formula; symmetry; case; theory; remark; result
Mn10Si3Sb3; P-62m; -; DFT-r2SCAN; -; mean atomic volume 15.0 Å3/atom
ScNi4P3; Amm2; (001) surface; the study of adsorption in HSE06 (starting from r2SCAN's structures); -; "HSE06 ΔE_ads(H) -0.669 eV; adsorption energy E_ads of CO calculated with the HSE06 hybrid functional -1.29 eV; HSE06 adsorption energy difference E_ads(H) − E_ads(CO) 0.62 eV"
PrPd2Al; Pnma; (001) surface; RPBE; on (001), next to Pr; "DFT-RPBE H2 dissociation barrier starting from the gas-phase molecule 0.16 eV; ETS for H2 dissociation in RPBE 0.16 eV"
trigonal LaHfSbO6; P312; -; r2SCAN+rVV10; -; "elongation of the Wulff shape 1; flatness of the Wulff construction 1.23; surface energy weighted by Wulff facet area fractions 1.26 J/m²; 5 nm particle formation energy -2.852 eV atom⁻¹; Wadell sphericity of the Wulff polyhedron 0.924"